Within HSE06-D3(BJ)//r²SCAN+rVV10, the reaction AsH3 → AsH2* + H* (with the H going to the surface's O, opening one of the surface's Si-O bonds) on amorphous SiO2 with 4.1 OH per nm² (1.45 nm² cell) (remark: not checked against measurements; one patch of a glass that a learned potential made; the slab has a lower form) is found to have an E(adsorbed products) − E(separated reactants) of 0.53 eV.
the splitting of surface-bound HCl into adsorbed chlorine and hydrogen atoms on Ir(111) was studied in optB88-vdW//rev-vdW-DF2 (remark: not checked against measurements), where its reaction energy at infinite separation of the adsorbed species equals -1.11 eV.
Within r²SCAN+rVV10, the reaction Ru(tmm)(CO)3 → Ru(tmm)(CO)2* + CO* (Ru(tmm)(CO)3 = tricarbonyl(trimethylenemethane)ruthenium) at a full inhibitor layer of pyridine (bound by pyridine → pyridine*; 2.5 per nm²) on bare Ru(0001) surface (supercell area of 1.57 nm²) (remark: not checked against measurements; the inhibitors move aside, over an unknown barrier) is found to have an E(adsorbed products) − E(separated reactants) of -1.05 eV.
The reaction Si-O + H2O → Si-OH + H-O of one molecule with one Si-O bond in amorphous-phase Na2Si2O5 (one scissile bond (1.57 Å, chosen for a low TS), attacked Si center bound to 4 O, leaving-group O to 1 Si and 3 Na at 119°, 119° and 120° to the scissile bond) was studied in r²SCAN+rVV10 (remark: this method missed its lab check on reaction energies; a learned potential made the glass; other bonds change too; the search is unsure in glasses with a metal; the attacked bond doesn't fully break), where its ΔEr with respect to the isolated gas molecule and the empty glass host (exothermic if < 0) equals -0.38 eV.
Within r²SCAN+rVV10//rev-vdW-DF2, the reaction Rh(C2H4)Cl2* → RhCl2* + C2H4* on Al/Rh-terminated RhAl(110) (remark: this method puts whole depositions too far uphill) is found to have a reaction energy at infinite separation of the adsorbed species of -0.38 eV.
The reaction Ru(tmm)(CO)3 → Ru(tmm)(CO)2* + CO (Ru(tmm)(CO)3 = tricarbonyl(trimethylenemethane)ruthenium) at a full inhibitor layer of butanethiol (bound by BuSH + OH* → C4H9S* + H2O; 3.0 per nm²) on monoclinic ZrO2(-111), hydroxylated (4.5 bridging OH per nm²) (supercell area of 1.33 nm²) was studied in ωB97M-V//r²SCAN+rVV10 (remark: not checked against measurements; a spectator ligand has slipped on or left its metal; the separated products may be too high), where its reaction energy from the separated reactants to the separated products equals 1.10 eV.
the O-transfer step from adsorbed MoO2Cl to the Mo(321) surface, MoO2Cl* → MoOCl* + O* was studied in r²SCAN+rVV10//rev-vdW-DF2 (remark: this method puts whole depositions too far uphill), where its reaction energy at infinite separation of the adsorbed species equals -0.46 eV.
the reaction Al(CH3CH(CH2)CH3)2(N(CH3)2)* → Al(CH3CH(CH2)CH3)(N(CH3)2)* + CH3CH(CH2)CH3* on Al-terminated Al3Ta(110) was studied in optB88-vdW//rev-vdW-DF2 (remark: this method puts whole depositions too far uphill), where its reaction energy at infinite separation of the adsorbed species equals -0.09 eV.
Within HSE06-D3(BJ)//r²SCAN+rVV10 with a ωB97M-V cluster correction, the etch step (*Ge)(*Si)SiCl2 → the surface without it + SiCl2(g) (SiCl2 leaving; once the site has reacted with 1 Cl2) on Si0.5Ge0.5(100)-(2×1), with one Cl on each dimer atom (1.22 nm² cell) (remark: not checked against measurements; includes the strain of a crowded layer; one random arrangement of the alloy) is found to have a ΔE to the adsorbed final state, prior to desorption of 1.63 eV.
the reaction SiHCl3(a) → SiHCl2(a) + Cl(a) on RhSi(011) in the MnP structure with Si termination (axes b < a < c) was studied in r²SCAN+rVV10//rev-vdW-DF2 (remark: not checked against measurements), where its reaction energy at infinite separation of the adsorbed species equals -1.59 eV.
The reaction Ge-S + H2O → Ge-OH + H-S of one molecule with one Ge-S bond in amorphous-phase GeS2 (one site selected for a low-lying transition state and product, d(Ge–S) = 2.14 Å, ∠Ge–S–Ge = 100°, attacked Ge with 3 S neighbors, leaving S with 2 Ge) was studied in rev-vdW-DF2 on r²SCAN+rVV10 geometries (remark: the same calculation in r2SCAN+rVV10 missed its lab check on reaction energies; a learned potential made the glass; the attacked bond doesn't fully break), where its ΔEr with respect to the isolated gas molecule and the empty glass host (exothermic if < 0) equals -0.66 eV.
The reaction O-GaMe2* → O-Ga(CH2)* + CH4 (hydrogen transfer between ligands; following O-H* + GaMe3 → O-GaMe2* + CH4; the grafted Ga is bonded to one O and one OH of the surface) on hydroxylated (010) surface of β-Ga2O3 with terminal and bridging OH densities of 5.8 and 5.8 nm⁻², respectively (surface supercell of 1.37 nm²) was studied in rev-vdW-DF2//r²SCAN+rVV10 (remark: not checked against measurements; other bonds change too), where its energy of reaction to the separated products equals 0.03 eV, its energy change of reaction up to the adsorbed products equals -0.07 eV and its product desorption energy equals 0.10 eV.
Within rev-vdW-DF2//r²SCAN+rVV10, the reaction Hf(OiPr)4 → C12H27HfO4* + H* (by C-H scission, with the H going to the surface's N; Hf(OiPr)4 = tetraisopropoxohafnium) on bare TiN(100) (1.78 nm² cell) (remark: not checked against measurements) is found to have an E(adsorbed products) − E(separated reactants) of -2.25 eV.
Within rev-vdW-DF2//r²SCAN+rVV10, the reaction [C6H13S]* + Mo(CO)6 → [C6H13S]Mo(CO)5* + CO at a full inhibitor layer of hexanethiol (bound by HexSH → C6H13S* + ½ H2; 6.1 per nm²) on bare W(110) surface (supercell area of 1.48 nm²) (remark: not checked against measurements) is found to have an E(adsorbed products) − E(separated reactants) of 2.15 eV.
The reaction Hf(OtBu)4 → Hf(OtBu)3* + OtBu* (Hf(OtBu)4 = tetrakis(tert-butoxo)hafnium) on amorphous Ta2O5 with 4.7 OH/nm² (supercell area of 1.27 nm²) was studied in r²SCAN+rVV10 (remark: not checked against measurements; one patch of a glass that a learned potential made; the slab has a lower form), where its E(adsorbed products) − E(separated reactants) equals -2.15 eV.
The etch step *AlBr + HBr(g) → *AlBr-Br + H (on 1 N) (HBr splitting its H-Br bond; once the site has reacted with 1 HBr) on (10-10) face of AlN with no preadsorbed species (in-plane cell area of 0.93 nm²) was studied in HSE06-D3(BJ)//r²SCAN+rVV10 (remark: not checked against measurements; other bonds change too; the product isn't quite the equation's), where its product energy minus the sum of the isolated reactant energies equals -3.20 eV.
Within r²SCAN+rVV10//rev-vdW-DF2, formation of cyclo[CCCHCHCH]* and H* from cyclo[CCHCHCHCH]* on the IrAl(110) facet with Al/Ir termination (remark: not checked against measurements) is found to have a reaction energy at infinite separation of the adsorbed species of -0.44 eV.
Within RPBE//rev-vdW-DF2, cyclo[C(CHCH2)CHCHCHCH]* + * → cyclo[C(CHCH)CHCHCHCH]* + H* over Co(0001) (remark: not checked against measurements) is found to have a reaction energy at infinite separation of the adsorbed species of 0.06 eV.
SiHI3* → SiI3* + H* on Ni/Si-terminated NiSi(111) was studied in optB88-vdW//rev-vdW-DF2 (remark: not checked against measurements), where its reaction energy at infinite separation of the adsorbed species equals -1.49 eV.
Within optB88-vdW//rev-vdW-DF2, hydrogen transfer from adsorbed SiHN(C(CH3)(NCH3))(CH3) to the Rh(111) surface leaving adsorbed SiN(C(CH3)(NCH3))(CH3) (remark: not checked against measurements) is found to have a reaction energy at infinite separation of the adsorbed species of -0.14 eV.
Within RPBE//r²SCAN+rVV10, the reaction H* + H* → H2(g) (recombinative desorption) at the two atoms of one dimer (Si-H and Si-H) on otherwise clean Si(001)-2×1, with one As atom just under the site (2.36 nm² cell) (remark: not checked against measurements) is found to have an energy of reaction to the separated products of 1.69 eV, an energy change of reaction up to the adsorbed products of 1.72 eV and a product desorption energy of -0.03 eV.
The reaction AsH3 → AsH2* + H* (with the H going to the surface's O) on amorphous Al2O3 with 7.2 OH/nm² (supercell area of 1.11 nm²) was studied in rev-vdW-DF2//r²SCAN+rVV10 (remark: not checked against measurements; one patch of a glass that a learned potential made; the slab has a lower form), where its reaction energy from the separated reactants to the adsorbed products, with the surface annealed equals -0.01 eV.
Within RPBE//rev-vdW-DF2, the reaction SiF3CH3* → SiF2CH3* + F* on Ni-terminated δ-Ni2Si(100) (axes b < a < c) (remark: not checked against measurements) is found to have a reaction energy at infinite separation of the adsorbed species of 0.31 eV.
the reaction Al(CH3)2(Cp)* → Al(CH3)2* + (Cp)* on Al-terminated γ-TiAl(110) was studied in optB88-vdW//rev-vdW-DF2 (remark: this method puts whole depositions too far uphill), where its reaction energy at infinite separation of the adsorbed species equals -0.08 eV.
Within RPBE//rev-vdW-DF2, CHCHCHCHCHCHCHCH* + O* -> CHCHCHCHCHCHCCH* + OH* on Cu (111) (remark: not checked against measurements) is found to have a reaction energy at infinite separation of the adsorbed species of -0.04 eV.
CH3C* → CH2C* + H* on Co/Si-terminated CoSi(100) was studied in RPBE//rev-vdW-DF2 (remark: not checked against measurements), where its reaction energy at infinite separation of the adsorbed species equals 0.42 eV.
the surface reaction SiH3CH3_ads → CH3_ads + SiH3_ads on tetragonal MoSi2(112), Si termination was studied in r²SCAN+rVV10//rev-vdW-DF2 (remark: not checked against measurements), where its reaction energy at infinite separation of the adsorbed species equals -1.25 eV.
hydrogen transfer from adsorbed SiHN(CH3)2 to the Si-terminated HfSi(210) surface (b < c < a setting) to form adsorbed SiN(CH3)2 was studied in rev-vdW-DF2 (remark: not checked against measurements), where its reaction energy at infinite separation of the adsorbed species equals 0.22 eV.
Within rev-vdW-DF2, TiI2* → TiI* + I* on the Si/Ti-terminated C54-TiSi2(131) surface (lattice parameters a < b < c) (remark: this method puts whole depositions too far uphill) is found to have a reaction energy at infinite separation of the adsorbed species of 0.66 eV.
The reaction Al (second layer) + Ge (top layer) → Al (top layer) + Ge (second layer) (direct exchange between the top two layers; the two bonded atoms swap places directly, with no adatom or vacancy to help) on clean 2×1 Si(001) with all top-layer sites occupied by germanium (surface supercell of 2.36 nm²) was studied in r²SCAN+rVV10 (remark: not checked against measurements), where its energy of reaction equals -0.37 eV and its ΔE_rxn, product at the best site found equals -0.46 eV.
Within r²SCAN+rVV10//rev-vdW-DF2, the reaction BN* → B* + N* on Si-terminated PtSi(011) (axes b < a < c) (remark: not checked against measurements; the surface itself rearranges) is found to have a reaction energy at infinite separation of the adsorbed species of 2.13 eV.
the reaction Ni(Me-amd)* → Ni(CH3NC(CH3)NCH2)* + H* on Al/Ni-terminated NiAl(110) (Me-amd: N,N'-dimethylacetamidinate) was studied in optB88-vdW//rev-vdW-DF2 (remark: this method puts whole depositions too far uphill), where its reaction energy at infinite separation of the adsorbed species equals 0.52 eV.